First-principles data

r²SCAN run on AgCu2S2O10 [C2/m], -2% uniaxial strain along [010] finished: strain energy Es = 1.318 meV per atom, uniaxial stress (tension positive) = -1.362 GPa
PET-OMAD-S (machine-learned potential) run on Hf3NbCN3 [Amm2], -1% biaxial strain in the (001) plane finished: strain energy Es = 4.677 meV per atom, avg. in-plane stress (+ = tension) = -6.722 GPa
MACE-MPA-0 (machine-learned potential) run on La2Fe17 [R-3m], -1% biaxial strain in the (0001) plane finished: strain energy Es = 1.751 meV per atom, avg. in-plane stress (+ = tension) = -1.978 GPa
EAM (force field) run on mu-Ta7Co6, +1% uniaxial strain along [0001] finished: strain energy Es = 0.868 meV per atom, uniaxial stress (tension positive) = 1.889 GPa
HISS run on In7Pb5 [Pmm2], +0.75% biaxial strain in the (001) plane (remark: doubtful) finished: strain energy Es = 0.448 meV per atom
EAM (force field) run on Ti12FeCo3 [C2/m], -1% biaxial strain in the (001) plane finished: strain energy Es = 2.521 meV per atom, avg. in-plane stress (+ = tension) = -2.554 GPa
PET-OMat-S (machine-learned potential) run on Be5Fe [F-43m], +3% uniaxial strain along [001] finished: strain energy Es = 4.082 meV per atom, uniaxial stress (tension positive) = 5.375 GPa
PET-OMat-S (machine-learned potential) run on Y2Co4Si3P [P4mm], +2% uniaxial strain along [110] finished: strain energy Es = 3.626 meV per atom, uniaxial stress (tension positive) = 3.841 GPa
EAM (force field) run on Zr2TiCo3Cu6 [Fmmm], +1.6% biaxial strain in the (001) plane, other dimensions held (remark: doubtful: it relaxed to a cell whose proportions differ from the given one's by over 8%) finished: strain energy Es = 5.858 meV per atom, avg. in-plane stress (+ = tension) = 4.243 GPa
PET-OMat-S (machine-learned potential) run on Fe2Pt2Ni3 [Cmmm], +1% uniaxial strain along [100], other dimensions held finished: strain energy Es = 0.928 meV per atom, uniaxial stress (tension positive) = 2.353 GPa
SevenNet-l3i5 (machine-learned potential) run on InAl5As3P3 [P3m1], -2.25% uniaxial strain along [11-20], other dimensions held finished: strain energy Es = 4.407 meV per atom, uniaxial stress (tension positive) = -2.779 GPa
PET-MAD-S 1.6 (machine-learned potential) run on Li2CaAg2P2 [R-3m], -2.4% biaxial strain in the (10-10) plane, other dimensions held finished: strain energy Es = 8.886 meV per atom, avg. in-plane stress (+ = tension) = -3.562 GPa